At the r²SCAN on HSE06 geometries level, oxygen on the carbon site neighboring a fluorine interstitial defect in 4H-SiC (4H polytype, charge 0, spin 1/2, on the quasi-cubic site of C, about Cs symmetry, nucleus: Si with 4 C at 1.89 to 1.90 Å, 3.3 Å from the atom with the most spin) (remark: the isotropic part lacks core polarization) shows an isotropic hyperfine constant a(²⁹Si) of -90.9 MHz and an anisotropic HF interaction constant b for ²⁹Si (defined by A∥ = a + 2b) of -2.19 MHz.
According to PBEsol (partly with r²SCAN force constants) + T-matrix and Boltzmann transport, calcium on the hafnium site in monoclinic HfO2 in P21/c, monoclinic (q = -2, n_def = 1 × 10²⁰ cm⁻³, no scattering by free carriers) (remark: the same calculation in r2SCAN missed its lab check on dopants that give free carriers; the defect's scattering is probably a little low; the host's anharmonic force constants fit less well than usual) has an average inverse relaxation time for phonon-defect scattering at 1.5 THz of 2.2 ns⁻¹, an average inverse relaxation time for phonon-defect scattering at 2 THz of 6.3 ns⁻¹, an average inverse relaxation time for phonon-defect scattering at 3 THz of 29 ns⁻¹, an average inverse relaxation time for phonon-defect scattering at 4 THz of 65 ns⁻¹, an average inverse relaxation time for phonon-defect scattering at 6 THz of 87 ns⁻¹ and an average inverse relaxation time for phonon-defect scattering at 8 THz of 84 ns⁻¹.
At the B2GP-PLYP-D3(BJ)//ωB97X-D3(BJ) level, the gas-phase dissociative ionization e⁻ + PhSH → Ph⁺ + SH + 2 e⁻ (parent molecule: benzenethiol) (remark: not checked against measurements) shows a thermodynamic energy threshold E_thr at 0 K of 11.87 eV.
At the r²SCAN+rVV10//rev-vdW-DF2 level, the reaction SiHN(C(CH3)(NCH(CH3)2))(CH(CH3)2)* → iPr-amd* + SiH* on Ni/Si-terminated NiSi(111) (iPr-amd: N,N'-diisopropylacetamidinate) (remark: the same calculation in rev-vdW-DF2 missed its lab check; the surface itself rearranges; the saddle has no imaginary mode on a rigid slab) shows an Ea from the adsorbed reactant of 0.50 eV.
At the HSE06 on r²SCAN geometries level, an O atom (neighbours Zn at 2.03 Å (which has 4 O), Ga at 2.04 Å (5 O), In at 2.13 Å (4 O), Ga at 2.30 Å (4 O); 2.44 Å from the defect) at an O vacancy (charge +1; the missing O was bonded to 1 Ga and 2 Zn; nearest metals Ga at 1.5 Å, Zn at 2.0 Å, Zn at 2.0 Å, Ga at 2.9 Å and Ga at 3.0 Å) in amorphous InGaZnO4 (cooled at 3 K/ps) (remark: a learned potential made the glass; this form is never the stable one in HSE06) shows a local s spin magnetization inside the PAW sphere of 0.009 electrons and a l = 1 projected spin population in the atom's PAW augmentation sphere of 0.058 electrons.
According to r²SCAN+rVV10, wurtzite-type Al0.67Sc0.33N with lanthanum substituted on 8.33% of the cation sites ((0001) monodomain film, in-plane biaxial strain -3%, a single quasi-random Al28Sc16La4N48 configuration) (remark: this method missed its lab check) has a d33,f (clamped film, out-of-plane) of 6.65 pm/V.
According to RPBE//r²SCAN+rVV10, Ir(111) slab, initially bare, with Cl surface coverage of 7.9 atoms per square nanometre (surface unit cell of 0.76 nm²) (remark: r2SCAN+rVV10 missed its lab check on level shifts) has a work function Φ of 5.69 eV and a ΔΦ relative to the unmodified surface of 0.33 eV.
At the ωB97M-V//ωB97X-D3(BJ) level, the gas-phase dissociation SiMe3(NHtBu)⁺ → SiMe3⁺ + NHtBu (remark: not checked against measurements) shows a ΔE of dissociation at 0 K of 2.65 eV.